First-principles data

compound  case  method  remark  result
a-SiO2 with a surface OH coverage of 4.1 per nm²  reaction O-H* + Ru(EtCp)2 → O-Ru(EtCp)* + EtCpH (Ru(EtCp)2 = bis(ethylcyclopentadienyl)ruthenium) at a full inhibitor layer of 2,2,6,6-tetramethyl-3,5-heptanedione (enol) (bound by Hthd + OH* → C11H19O2* + H2O; 1.4 per nm²), 1.45 nm² surface unit cell, gas-phase pressure of 10 Pa  transition-state theory on HSE06-D3(BJ)//r2SCAN+rVV10  not checked against measurements; one patch of a glass that a learned potential made; the reference layer relaxed to a lower form; the slab has a lower form; with estimated vibrations  Arrhenius activation energy of the reaction from the adsorbed state (250 °C) 3.50 eV; log10 of the rate constant of the reaction from the adsorbed state in s⁻¹ (250 °C) -22.6; log10 of the reverse rate constant in s⁻¹ (250 °C) 6.7; Arrhenius activation energy of desorption of the gaseous product (250 °C) 1.21 eV; log10 of the rate constant of desorption of the gaseous product in s⁻¹ (250 °C) 6.0; log10 of the reaction probability per collision (250 °C) -34.0
Cu2O(100) with 5.6 bridging OH per nm² (a model of copper's native oxide)  reaction [C2H3O2]* + Hf(NMe2)4 → NMe2* + [C2H3O2]Hf(NMe2)3* (Hf(NMe2)4 = tetrakis(dimethylamido)hafnium) at a full inhibitor layer of acetic acid (bound by AcOH + OH* → C2H3O2* + H2O; 5.6 per nm²), 1.43 nm² cell, gas at 10 Pa  transition-state theory on optB88-vdW//r2SCAN+rVV10  not checked against measurements; an unconfirmed saddle; with estimated vibrations  Arrhenius activation energy of the reaction from the adsorbed state (250 °C) 1.55 eV; log10 of the rate constant of the reaction from the adsorbed state in s⁻¹ (250 °C) -1.8; log10 of the forward rate per site in s⁻¹, ignoring the reverse reaction (250 °C) -16.0
clean Cu(111)  reaction Ru(EtCp)2 → C14H17Ru* + H* (by C-H scission; Ru(EtCp)2 = bis(ethylcyclopentadienyl)ruthenium) at a full inhibitor layer of pyridine (bound by pyridine → C5H4N* + ½ H2; 4.7 per nm²), 1.48 nm² surface unit cell, gas-phase pressure of 10 Pa  transition-state theory on optB88-vdW//r2SCAN+rVV10  not checked against measurements; the inhibitors move aside, over an unknown barrier; with estimated vibrations  Arrhenius activation energy of the reaction from the adsorbed state (250 °C) 2.50 eV; log10 of the rate constant of the reaction from the adsorbed state in s⁻¹ (250 °C) -10.3; log10 of the reverse rate constant in s⁻¹ (250 °C) 9.1; log10 of the reaction probability per collision (250 °C) -22.3
clean Ru(0001)  reaction [C3H7O]* + HfCl4 → Cl* + [C3H7O]HfCl3* at a full inhibitor layer of isopropanol (bound by iPrOH → C3H7O* + ½ H2; 3.8 per nm²), less one molecule per cell,, 1.57 nm² surface unit cell, gas-phase pressure of 10 Pa  transition-state theory on rev-vdW-DF2//r2SCAN+rVV10  not checked against measurements; a higher saddle may lie on the way; an unconfirmed saddle; with estimated vibrations  Arrhenius activation energy of the reaction from the adsorbed state (250 °C) 0.25 eV; log10 of the rate constant of the reaction from the adsorbed state in s⁻¹ (250 °C) 10.7; log10 of the reverse rate constant in s⁻¹ (250 °C) 12.6; log10 of the forward rate per site in s⁻¹, ignoring the reverse reaction (250 °C) 4.1
a-TiO2 with a surface OH coverage of 4.1 per nm²  reaction O-[C6H11]* + Ru(EtCp)2 → O-Ru(EtCp)* + [C6H11]EtCp (Ru(EtCp)2 = bis(ethylcyclopentadienyl)ruthenium) at a full inhibitor layer of 3-hexyne (bound by hexyne + H* → C6H11*; 2.7 per nm²), 1.46 nm² surface unit cell, gas-phase pressure of 10 Pa  transition-state theory on r2SCAN+rVV10  not checked against measurements; a higher saddle may lie on the way; an unconfirmed saddle; one patch of a glass that a learned potential made; with estimated vibrations  Arrhenius activation energy of the reaction from the adsorbed state (250 °C) 3.09 eV; log10 of the prefactor of the reaction from the adsorbed state in s⁻¹ (250 °C) 12.7; log10 of the rate constant of the reaction from the adsorbed state in s⁻¹ (250 °C) -17.1; log10 of the reverse rate constant in s⁻¹ (250 °C) -2.5; log10 of the reaction probability per collision (250 °C) -29.8
a-HfO2 with a surface OH coverage of 6.7 per nm²  reaction [C4H9S]* + MoO2Cl2 → Cl* + [C4H9S]MoO2Cl at a full inhibitor layer of butanethiol (bound by BuSH + OH* → C4H9S* + H2O; 3.3 per nm²), 1.19 nm² surface unit cell, gas-phase pressure of 10 Pa  transition-state theory on HSE06-D3(BJ)//r2SCAN+rVV10  not checked against measurements; from a constrained structure, not a true saddle; one patch of a glass that a learned potential made; the constraint may raise the top; the products lie above the transition state; with estimated vibrations  Arrhenius activation energy of the reaction from the adsorbed state (400 °C) 0.68 eV; log10 of the rate constant of the reaction from the adsorbed state in s⁻¹ (400 °C) 8.1; log10 of the reaction probability per collision (400 °C) -0.2
a-Al2O3 with a surface OH coverage of 7.2 per nm²  reaction [C5H7O2]* + HfCl4 → Cl* + [C5H7O2]HfCl3* at a full inhibitor layer of acetylacetone (enol) (bound by Hacac + OH* → C5H7O2* + H2O; 3.6 per nm²), 1.11 nm² surface unit cell, gas-phase pressure of 10 Pa  transition-state theory on r2SCAN+rVV10  not checked against measurements; an unconfirmed saddle; one patch of a glass that a learned potential made; the slab has a lower form; with estimated vibrations  Arrhenius activation energy of the reaction from the adsorbed state (250 °C) 1.40 eV; log10 of the prefactor of the reaction from the adsorbed state in s⁻¹ (250 °C) 13.1; log10 of the rate constant of the reaction from the adsorbed state in s⁻¹ (250 °C) -0.4; log10 of the reaction probability per collision (250 °C) -2.8
clean Mo(110)  reaction ZnEt2 → C4H9Zn* + H* (by C-H scission; ZnEt2 = diethylzinc) at a full inhibitor layer of (dimethylamino)trimethylsilane (bound by SiMe3(NMe2) → SiC5H14N* + ½ H2; 2.0 per nm²), 1.54 nm² surface unit cell, gas-phase pressure of 10 Pa  transition-state theory on r2SCAN+rVV10  not checked against measurements; an unconfirmed saddle; the inhibitors move aside, over an unknown barrier; with estimated vibrations  Arrhenius activation energy of the reaction from the adsorbed state (250 °C) 0.43 eV; log10 of the prefactor of the reaction from the adsorbed state in s⁻¹ (250 °C) 13.2; log10 of the rate constant of the reaction from the adsorbed state in s⁻¹ (250 °C) 9.0; log10 of the reaction probability per collision (250 °C) 0.0
a-Si3N4 with 4.3 NH2/nm² and 4.3 NH/nm²  reaction aniline → NHPh* + H* (by N-H scission, opening one of the surface's Si-N bonds), 1.16 nm² surface unit cell, gas-phase pressure of 10 Pa  transition-state theory on r2SCAN+rVV10  this method missed its lab check on sticking probabilities; its edge-sharing tetrahedra may be unusually reactive; one patch of a glass that a learned potential made; the adsorbed and transition states count from slightly different forms of the surface; the slab has a lower form  Arrhenius activation energy of the reaction from the adsorbed state (250 °C) 1.47 eV; log10 of the prefactor of the reaction from the adsorbed state in s⁻¹ (250 °C) 11.9; log10 of the rate constant of the reaction from the adsorbed state in s⁻¹ (250 °C) -2.3; log10 of the forward rate per site in s⁻¹, ignoring the reverse reaction (250 °C) -7.5
TiN(100) (clean surface)  reaction Ru(dmbd)(CO)3 → Ru(CO)3* + dmbd* (Ru(dmbd)(CO)3 = tricarbonyl(2,3-dimethylbutadiene)ruthenium) at a full inhibitor layer of trimethoxy(propyl)silane (bound by Si(nPr)(OMe)3 → SiC5H13O2* + CH3O*; 1.7 per nm²), less one molecule per cell,, 1.78 nm² surface unit cell, gas-phase pressure of 10 Pa  transition-state theory on r2SCAN+rVV10  not checked against measurements; an unconfirmed saddle; with estimated vibrations  Arrhenius activation energy of the reaction from the adsorbed state (250 °C) 1.25 eV; log10 of the prefactor of the reaction from the adsorbed state in s⁻¹ (250 °C) 13.1; log10 of the rate constant of the reaction from the adsorbed state in s⁻¹ (250 °C) 1.1; log10 of the reaction probability per collision (250 °C) -2.7
clean W(110)  reaction [C5H7O2]* + WCl5 → Cl* + [C5H7O2]WCl4* at a full inhibitor layer of acetylacetone (enol) (bound by Hacac → C5H7O2* + ½ H2; 2.7 per nm²), 1.48 nm² surface unit cell, gas-phase pressure of 10 Pa  transition-state theory on optB88-vdW//r2SCAN+rVV10  not checked against measurements; from a constrained structure, not a true saddle; the adsorbed precursor is ionized, so this holds only at about one per cell; the top may be a constrained point on the way into the layer; with estimated vibrations  Arrhenius activation energy of the reaction from the adsorbed state (400 °C) 1.23 eV; log10 of the rate constant of the reaction from the adsorbed state in s⁻¹ (400 °C) 3.4; log10 of the forward rate per site in s⁻¹, ignoring the reverse reaction (400 °C) -4.7
hydroxylated monoclinic ZrO2(-111) with 4.5 bridging OH nm⁻²  reaction O-H* + HfCp(OMe)3 → O-Hf(OMe)3* + CpH (HfCp(OMe)3 = (cyclopentadienyl)trimethoxohafnium), 1.33 nm² surface unit cell, gas-phase pressure of 10 Pa  transition-state theory on rev-vdW-DF2//r2SCAN+rVV10  this method missed its lab check on sticking probabilities; includes a rearrangement of the surface  Arrhenius activation energy of the reaction from the adsorbed state (250 °C) 0.60 eV; log10 of the rate constant of the reaction from the adsorbed state in s⁻¹ (250 °C) 8.5